{"compound": "excess Pt atom in non-crystalline Ru₇₂B₂₈", "system": "starting positions at the largest voids, after relaxation, mean over sites", "method": "r²SCAN", "remark": "this method missed its lab check; a learned potential made the glass; other atoms move most in some hops; single hops understate the barrier to diffusion", "smallest single-jump activation barrier [eV]": 1.82}
{"compound": "excess Re atom in non-crystalline ZrB₂", "system": "starting positions at the largest voids, after relaxation, mean over sites", "method": "RPBE on r2SCAN geometries", "remark": "the same calculation in r2SCAN missed its lab check; a learned potential made the glass; single hops understate the barrier to diffusion", "smallest single-jump activation barrier [eV]": 2.88, "dissolution energy at the saddle point of the lowest-barrier hop, relative to bulk Re [eV]": 2.92}
{"compound": "excess B atom in non-crystalline Ru₇₀Ta₃₀", "system": "starting positions at the largest voids, after relaxation, mean over sites", "method": "PBEsol on r2SCAN geometries", "remark": "the same calculation in r2SCAN missed its lab check; a learned potential made the glass; single hops understate the barrier to diffusion", "smallest single-jump activation barrier [eV]": 1.13}
{"compound": "excess La atom in non-crystalline TiB₂", "system": "starting positions at the largest voids, after relaxation, mean over sites", "method": "PBEsol on r2SCAN geometries", "remark": "the same calculation in r2SCAN missed its lab check; a learned potential made the glass; other atoms move most in some hops; single hops understate the barrier to diffusion", "smallest single-jump activation barrier [eV]": 3.22, "dissolution energy at the saddle point of the lowest-barrier hop, relative to bulk La [eV]": 3.98}
{"compound": "an extra Bi atom in amorphous TaC", "system": "relaxed from the largest voids, mean over sites", "method": "RPBE on r2SCAN geometries", "remark": "the same calculation in r2SCAN missed its lab check; a learned potential made the glass; the glass settled further at some sites; single hops understate the barrier to diffusion", "smallest single-jump activation barrier [eV]": 2.67, "dissolution energy at the saddle point of the lowest-barrier hop, relative to bulk Bi [eV]": 5.05}
{"compound": "excess Zn atom in non-crystalline Ru₇₀Ta₃₀", "system": "starting positions at the largest voids, after relaxation, mean over sites", "method": "r²SCAN", "remark": "this method missed its lab check; a learned potential made the glass; some hops end in hardly any well; other atoms move most in some hops; single hops understate the barrier to diffusion", "smallest single-jump activation barrier [eV]": 1.39}
{"compound": "an extra Hf atom in amorphous W50Si20N30", "system": "relaxed from the largest voids, mean over sites", "method": "r²SCAN", "remark": "this method missed its lab check; a learned potential made the glass; other atoms move most in some hops; some hops end in hardly any well; the glass settled further at some sites; some hops don't start from their lowest state; single hops understate the barrier to diffusion", "smallest single-jump activation barrier [eV]": 1.81, "dissolution energy at the saddle point of the lowest-barrier hop, relative to bulk Hf [eV]": 0.05}
{"compound": "excess La atom in non-crystalline W₂C", "system": "starting positions at the largest voids, after relaxation, mean over sites", "method": "PBEsol on r2SCAN geometries", "remark": "the same calculation in r2SCAN missed its lab check; a learned potential made the glass; other atoms move most in some hops; some hops don't start from their lowest state; single hops understate the barrier to diffusion", "smallest single-jump activation barrier [eV]": 3.62, "dissolution energy at the saddle point of the lowest-barrier hop, relative to bulk La [eV]": 5.86}
{"compound": "an extra Bi atom in amorphous Ta4N5", "system": "relaxed from the largest voids, mean over sites", "method": "RPBE on r2SCAN geometries", "remark": "the same calculation in r2SCAN missed its lab check; a learned potential made the glass; single hops understate the barrier to diffusion", "smallest single-jump activation barrier [eV]": 2.91}
{"compound": "excess Be atom in non-crystalline Hf₄₁Si₁₁N₄₈", "system": "starting positions at the largest voids, after relaxation, mean over sites", "method": "PBEsol on r2SCAN geometries", "remark": "the same calculation in r2SCAN missed its lab check; a learned potential made the glass; single hops understate the barrier to diffusion", "smallest single-jump activation barrier [eV]": 0.66, "dissolution energy at the saddle point of the lowest-barrier hop, relative to bulk Be [eV]": 0.87}